First-principles data

LAK on r2SCAN geometries run on AlAs (F-43m) with Si on 6.25% of the As sites (1.4×10²¹ cm⁻³), periodic array of neutral dopants, at the undoped r2SCAN lattice, no spin-orbit coupling (remark: not checked against measurements) finished: doping shift ΔE_v of the lowest-energy component of the split VB edge = -0.506 eV, spectral weight of the lowest sublevel of the split valence band edge = 14 %, doping-induced shift of the second-lowest sublevel of the split valence band edge = 0.254 eV, weight of the second-lowest split VBM level in the spectral function = 85 %
HSE06 on r2SCAN geometries run on P63mc 4H-SiC with 6.25% Tl occupancy of the Si sublattice (3.0×10²¹ cm⁻³), periodic supercell, dopant charge state q = 0, h site next to 4 C, undoped r2SCAN cell parameters, site point group 3m, SOC not included (remark: not checked against measurements; another form is close in energy, and other methods may prefer it; the valence band edge is ill-defined) finished: doping-induced shift of the lowest level of the split valence band edge (majority spin) = -0.315 eV, spectral weight w of the lowest-lying sublevel of the majority-spin valence-band edge = 56 %, majority-spin VB edge shift (doped − undoped), second-lowest split level = 0.549 eV, majority-spin spectral weight of the second-lowest level of the split valence band edge = 33 %
TASK on r2SCAN geometries run on MgZnO2 (Pmc21) with Ce on 3.12% of the Mg sites (6.6×10²⁰ cm⁻³), ordered alloy, periodic array of neutral dopants, at the undoped r2SCAN lattice, no spin-orbit coupling (remark: not checked against measurements) finished: energy of the lowest minority-spin VBM-derived level relative to the undoped VBM = -0.035 eV, minority-spin spectral weight carried by the lowest level arising from the splitting of the valence band maximum (VBM) = 31 %, energy shift on doping of the second-lowest component of the split valence band maximum in the minority-spin channel = 0.006 eV, share of the valence-band-edge spectral weight in its second-lowest split component (minority spin) = 59 %
LAK on r2SCAN geometries run on Si3Ge:Tl (P-4m2, [Tl] = 7.5×10²⁰ cm⁻³, 6.25% of Ge sites), chemically ordered alloy, periodic neutral impurities, r2SCAN lattice of the undoped host, spin-orbit coupling neglected (remark: not checked against measurements) finished: doping shift ΔE_v of the lowest-energy component of the split VB edge = -0.744 eV, spectral weight of the lowest sublevel of the split valence band edge = 13 %, doping-induced shift of the second-lowest sublevel of the split valence band edge = 0.214 eV, weight of the second-lowest split VBM level in the spectral function = 84 %
DFT (r2SCAN) run on Zn2SnO4 (P4122) with Cl on 3.12% of the O sites (1.5×10²¹ cm⁻³), periodic array of neutral dopants, site beside 3 Zn and 1 Sn, at the undoped r2SCAN lattice, site symmetry 1, no spin-orbit coupling (remark: not checked against measurements) finished: doping shift ΔE_v of the lowest-energy component of the split VB edge = -0.140 eV, spectral weight of the lowest sublevel of the split valence band edge = 18 %, doping-induced shift of the second-lowest sublevel of the split valence band edge = -0.059 eV, weight of the second-lowest split VBM level in the spectral function = 39 %, doping-induced shift of the third-lowest level into which the valence band edge splits = 0.018 eV, SW of the third-lowest valence-band-edge sublevel = 33 %
TASK on r2SCAN geometries run on MgZnO2 (Pmc2₁) containing 6.6×10²⁰ cm⁻³ Sb dopants on Mg sites (Sb occupancy of 3.12% of the Mg sites), chemically ordered alloy, periodic neutral impurities, r2SCAN lattice of the undoped host, spin-orbit coupling neglected (remark: not checked against measurements) finished: doping shift ΔE_v of the lowest-energy component of the split VB edge = -0.258 eV, spectral weight of the lowest sublevel of the split valence band edge = 14 %, doping-induced shift of the second-lowest sublevel of the split valence band edge = 0.014 eV, weight of the second-lowest split VBM level in the spectral function = 57 %, doping-induced shift of the third-lowest level into which the valence band edge splits = 0.092 eV, SW of the third-lowest valence-band-edge sublevel = 22 %
HSE06 on r2SCAN geometries run on cubic SrTiO3 (Pm-3m) doped with Nb on 12.5% of the Ti sites (2.1×10²¹ cm⁻³), periodic neutral impurities, r2SCAN lattice of the undoped host, spin-orbit coupling neglected (remark: not checked against measurements; forms that distort the whole host were lower) finished: energy of the lowest minority-spin VBM-derived level relative to the undoped VBM = -0.323 eV, minority-spin spectral weight carried by the lowest level arising from the splitting of the valence band maximum (VBM) = 26 %, energy shift on doping of the second-lowest component of the split valence band maximum in the minority-spin channel = -0.130 eV, share of the valence-band-edge spectral weight in its second-lowest split component (minority spin) = 73 %
TASK on r2SCAN geometries run on 4H-SiC (space group P6₃mc) with 1.56% of the C atoms replaced by Te (7.6×10²⁰ cm⁻³), periodic array of neutral dopants, hexagonal site beside 4 Si, at the undoped r2SCAN lattice, site symmetry m, no SOC (remark: not checked against measurements; another form is close in energy, and other methods may prefer it; the valence band edge is ill-defined) finished: doping shift ΔE_v of the lowest-energy component of the split VB edge = -0.246 eV, spectral weight of the lowest sublevel of the split valence band edge = 23 %, doping-induced shift of the second-lowest sublevel of the split valence band edge = 0.062 eV, weight of the second-lowest split VBM level in the spectral function = 44 %, doping-induced shift of the third-lowest level into which the valence band edge splits = 0.293 eV, SW of the third-lowest valence-band-edge sublevel = 24 %
HSE06 on r2SCAN geometries run on cubic SrTiO3 (Pm-3m) doped with Ta on 12.5% of the Ti sites (2.1×10²¹ cm⁻³), periodic neutral impurities, r2SCAN lattice of the undoped host, spin-orbit coupling neglected (remark: not checked against measurements; forms that distort the whole host were lower) finished: doping-induced shift of the lowest level of the split valence band edge (majority spin) = -0.323 eV, spectral weight w of the lowest-lying sublevel of the majority-spin valence-band edge = 27 %, majority-spin VB edge shift (doped − undoped), second-lowest split level = -0.129 eV, majority-spin spectral weight of the second-lowest level of the split valence band edge = 73 %
HSE06 on r2SCAN geometries run on S-substituted InGaZnO4 (R3m, 2.78% of the O sublattice, 1.4×10²¹ cm⁻³), Ga/Zn layer-ordered crystal, charge-neutral dopants repeated periodically, Ga_1Zn_3-coordinated Cs site, cell at the pristine-host r2SCAN lattice, spin-orbit omitted (remark: not checked against measurements; another form is close in energy, and other methods may prefer it; the valence band edge is ill-defined) finished: doping shift ΔE_v of the lowest-energy component of the split VB edge = -0.220 eV, spectral weight of the lowest sublevel of the split valence band edge = 40 %, doping-induced shift of the second-lowest sublevel of the split valence band edge = 0.459 eV, weight of the second-lowest split VBM level in the spectral function = 43 %
TASK on r2SCAN geometries run on MgZnO2 in space group Pmc2₁ doped to 1.3×10²¹ cm⁻³ with Ge on the Mg sublattice (6.25% of sites), chemically ordered alloy, periodic neutral impurities, r2SCAN lattice of the undoped host, spin-orbit coupling neglected (remark: not checked against measurements; the valence band edge is ill-defined) finished: doping shift ΔE_v of the lowest-energy component of the split VB edge = -0.076 eV, spectral weight of the lowest sublevel of the split valence band edge = 67 %, doping-induced shift of the second-lowest sublevel of the split valence band edge = 0.265 eV, weight of the second-lowest split VBM level in the spectral function = 20 %
TASK on r2SCAN geometries run on heavily doped Si (Fd-3m) with Mg substituting for 1.56% of the host atoms (7.7×10²⁰ cm⁻³), periodic neutral impurities, r2SCAN lattice of the undoped host, spin-orbit coupling neglected (remark: not checked against measurements; its carriers are neither clearly free nor bound; the valence band edge is ill-defined) finished: energy of the lowest minority-spin VBM-derived level relative to the undoped VBM = -0.432 eV, minority-spin spectral weight carried by the lowest level arising from the splitting of the valence band maximum (VBM) = 42 %, energy shift on doping of the second-lowest component of the split valence band maximum in the minority-spin channel = 0.504 eV, share of the valence-band-edge spectral weight in its second-lowest split component (minority spin) = 55 %